Computed values

Formula & Space group & System & Method & Remark & Highest optical phonon frequency at Γ [cm^-1] \\
\hline
Ag6 Al2 Ir1 Ni3 & P3m1 & - & PET-OMat-S (machine-learned potential) & without LO-TO splitting & 278 \\
Ca3 P1 Sb1 & Pmmn & - & PBEsol & without LO-TO splitting & 273 \\
Bi1 In1 Sn1 & P-43m & - & PET-OMat-S (machine-learned potential) & without LO-TO splitting & 102 \\
Cs1 La1 O6 Ti2 & P4/mmm & - & SevenNet-0 (machine-learned potential) & without LO-TO splitting & 669 \\
La6 Mo1 O12 & R-3 & - & PET-OMat-S (machine-learned potential) & without LO-TO splitting & 667 \\
Mn4 Pd4 Pt5 & I4/m & - & PET-OMat-S (machine-learned potential) & without LO-TO splitting & 217 \\
Ta4 V5 & I4/mmm & - & PBEsol & without LO-TO splitting & 252 \\
Au5 In1 & R32 & - & PBEsol & without LO-TO splitting & 144 \\
ZnSnO3 (zinc metastannate) & R32 & - & LDA & without LO-TO splitting & 647 \\
Cu2 Nb1 Ni2 Ti1 & P-3m1 & - & PET-OMat-S (machine-learned potential) & without LO-TO splitting & 309 \\
Co5 Cu1 & P-6m2 & - & EAM (force field) & without LO-TO splitting & 315 \\
Cd4 Y1 & Pmma & - & r2SCAN & without LO-TO splitting & 172 \\
Fe6 Ni2 Pd1 Pt1 & P4mm & - & MACE-MPA-0 (machine-learned potential) & without LO-TO splitting & 234 \\
Co2 Fe4 Mn1 Pd1 & I4/mmm & - & r2SCAN & without LO-TO splitting & 312 \\
As1 Ba2 Ga1 Pd6 & R-3m & - & PBEsol & without LO-TO splitting & 289 \\
Ga2 La1 & P6/mmm & uniaxial strain ∥ [1-100]: -2% & SG4 & without LO-TO splitting & 259 \\
Al2 As3 In4 P3 & P3m1 & - & PET-OMAD-S (machine-learned potential) & without LO-TO splitting & 431 \\
ordered MgZr0.5Hf0.5N2 & P2/m & - & PET-OMat-S (machine-learned potential) & without LO-TO splitting & 641 \\
Al4 As1 N2 Sb1 & Pmm2 & - & HSE06 & without LO-TO splitting & 655 \\
C7H3IN4 & P21 & 3 GPa & PET-OMAD-S+D3(BJ) (machine-learned potential) & without LO-TO splitting & 3143 \\
Ba2NiO2F2 & I4/mmm & - & SevenNet-l3i5 (machine-learned potential) & without LO-TO splitting & 331 \\
UCd2O5 & C2/c & +2% biaxial strain in the (001) plane & PBEsol & without LO-TO splitting & 697 \\
Fe4 Ga1 Ni2 Pb1 & P-4m2 & - & SevenNet-l3i5 (machine-learned potential) & without LO-TO splitting & 263 \\
Sc2PdCu2 & I4/mmm & - & PET-MAD-S 1.6 (machine-learned potential) & without LO-TO splitting & 251 \\
Ca1 H1 Hg1 P1 & R-3m & - & MACE-MPA-0+D3(BJ) (machine-learned potential) & without LO-TO splitting & 1187 \\
In4 O3 & I4/mmm & - & MACE-MPA-0 (machine-learned potential) & without LO-TO splitting & 226 \\
ordered In0.6Al0.4P0.6As0.4 & Cm & - & PET-OMat-S (machine-learned potential) & without LO-TO splitting & 404 \\
Al1 Mo1 N3 Zr1 & I4mm & - & MACE-MPA-0 (machine-learned potential) & without LO-TO splitting & 538 \\
Hg2 Mg1 Pb1 Te4 & I-42m & - & r2SCAN & without LO-TO splitting & 244 \\
PbH4O2Br2 & C2/m & - & MACE-MPA-0 (machine-learned potential) & doubtful: it relaxed to a cell whose proportions differ from the given one's by over 8%; without LO-TO splitting & 3493 \\
C2H3P & Cmc21 & 1.5 GPa & HSE06+D3 & without LO-TO splitting & 3083 \\
MnFe2PtCo2 & Cmmm & - & PET-OMat-S (machine-learned potential) & without LO-TO splitting & 278 \\